Ga₂AlSe₂S, atomically thin sheet; DFT (LDA); energy of mixing from Ga3Se2S and Al3Se2S as such sheets: -2.614 meV/atom